B1 F6 In1 Sr1 [P1], two-dimensional (2D) nanosheet, layer count 2 by vdW-DF => calculated minimum direct energy gap 2.063 eV
Cr1 Ir6 Ru1 [P4/mmm] by DFT-r2SCAN => a-axis length 5.401 angstrom, length of lattice vector c 3.823 angstrom
Al2 Bi4 Ga4 P1 Sb1 [P1] by DFT-PBEsol => E_f 0.01 eV per atom
W2Rh3Co3 [P-6m2], neutral Co vacancy, 24-atom cell by DFT-PBEsol => mean outward NN displacement Δr around the defect -0.004 angstrom, largest displacement of a host atom 0.056 angstrom
Ag1 Pd1 S4 (010) [P2/c], 3.9 Å thick by vdW-DF-cx (remark: doubtful: it includes the strain energy of another functional's geometry) => specific surface energy 0.42 J m⁻²
Ag1 Ti1 Zr1 [I4mm] by DFT-r2SCAN => average volume per atom 19.1 A^3/atom
S1 Zr1 [P4/nmm], tungsten substitutional on zirconium, 1 of 16 replaced by DFT-HSE06 => N(E) within ~0.4 eV of EF 0.393 states/eV per atom
CaMg5P4 [P-3m1], (11-20) surface, 4.2 Å film by DFT (LDA) => EA 3.39 eV
Co3 Fe2 Ni1 Pt2 [C2], lithium substitutional on nickel, 1 of 4 replaced by EV93 => N(E) within ~0.4 eV of EF 0.852 states/eV per atom, spin polarization around the Fermi energy -57.17 %, net spin magnetisation per cell 48.04 μB, largest on-site spin moment 2.905 μB
RuCo3 [P-6m2] by PBEsol+SOC => calculated VBM–CBM gap 0.00 eV
Mo4 Nb4 W3 (110) [C2/m], 4.4 Å thick by DFT-r2SCAN => N(E) within ~0.2 eV of EF 1.083 states/eV per atom
Au1 Na2 O2 Rb1 (001) [Pnnm], 10.1 Å thick by DFT-HSE06 => specific surface energy 0.58 J m⁻²
Mo1 N2 Ta2 W1 [P4mm] by LAK (remark: doubtful: it includes the strain energy of another functional's geometry) => energy relative to the composition-weighted average of TaMoN and TaWN in their P4/nmm forms -2.151 meV/atom
Al1 Ga2 Ni2, (11-20)-oriented film, thickness t ≈ 8 Å (ordered-cell indices), Sn substitution at the outermost Al sites by DFT-r2SCAN => vacuum work function 4.70 eV
Mg4 Mo1 N8 W3 [Imm2] by OFR2 (remark: doubtful: it includes the strain energy of another functional's geometry) => E_f -1.12 eV per atom
Ga2 In2 S1 Se3 [Pm] by mTASK => me* 0.26 m_e
TlCO2H [Pnna], (001) surface, 5.8 Å film by HISS+SOC => calculated minimum direct energy gap 4.263 eV
Ta3Bi2S6 [P63/mcm], Mo substituting for Bi, 1 in 8 by DFT-r2SCAN => a-axis length 5.740 angstrom, length of lattice vector c 17.25 angstrom, mean dopant–neighbour distance over the 2 closest atoms 2.553 angstrom, relative change in volume per atom -1.317 %
Ir3 La2 Mn1 [R-3m], platinum substitutional on iridium, 1 of 12 replaced by DFT-HSE06 (remark: doubtful: it includes the strain energy of another functional's geometry) => substitution energy E_sub -0.75 eV
Ca3 S4 Sb2 Te2 [R-3m], phosphorus substitutional on sulfur (next to 3 Ca and 3 Sb), 1 of 16 replaced by HSE06+D3(BJ) (remark: doubtful: the run may have ended in a false, metastable or unconverged electronic or spin state) => substitution energy E_sub 2.23 eV
Ba1 Ir1 O6 Pt1 (11-20) [P312], 10.6 Å thick by DFT-PBEsol => VBM depth below vacuum 5.50 eV
V7Ru5 [Cmmm], (010) surface, 6.3 Å film by DFT-HSE06 (remark: doubtful: it includes the strain energy of another functional's geometry) => specific surface energy 2.74 J m⁻²
Rh2CoAl [P3m1] by DFT-PBEsol => C12 147.8 GPa, C13 113.2 GPa, C33 442.7 GPa, C44 92.77 GPa, largest on-site spin moment 0.944 μB, isotropic Poisson ratio (VRH) 0.275
Ge1 Si5 [P-6m2], neutral oxygen interstitial defect, 48-site supercell, μ_Si at the Si-rich limit by DFT-HSE06 => defect formation enthalpy ΔHf -2.47 eV
Mo1 Te2 [P-6m2], two-dimensional (2D) nanosheet, 1 monolayer by r2SCAN+rVV10 => VBM depth below vacuum 5.08 eV [observed: Mo1 Te2 (P63/mmc): ionisation energy 4.9 eV ((0001) face, photoemission)]
Au1 K5 P2 (11-20) [R-3m], 5.6 Å thick by HISS+SOC => EA 1.41 eV
MgMn2SnO6 [R3], neutral Sn-on-Mn antisite (site 1 of 2), 40-atom cell by r2SCAN+rVV10 => net spin magnetisation per cell 29 μB, largest on-site spin moment 4.115 μB
Ba3 Ge4 Zn2 (110) [C2/m], 8.2 Å thick by DFT-r2SCAN => mean NN distance 2.714 angstrom, height difference between the highest and lowest nuclei in the film 6.891 angstrom, shortest interatomic contact 2.377 angstrom
IrCoPbO6 [P-31m] by DFT-PBEsol => N(E) within ~0.4 eV of EF 0.685 states/eV per atom, spin polarization around the Fermi energy -15.17 %, largest on-site spin moment 0.467 μB
As1 Ga2 N1 [Cm], neutral gallium vacancy defect (next to 2 As and 2 N), supercell size: 32 atoms, reference: pure elements by DFT-PBEsol => defect formation enthalpy ΔHf 0.89 eV
Br6 Ca1 Cs1 In1 (11-20) [P312], 10.8 Å thick by DFT-r2SCAN => calculated minimum direct energy gap 2.858 eV
Pd14 Sc1 Zn1 [P4/mmm], gold substitutional on palladium (site 2 of 5), 7.14% Au-doped by DFT-r2SCAN => N(E) within ~0.4 eV of EF 0.917 states/eV per atom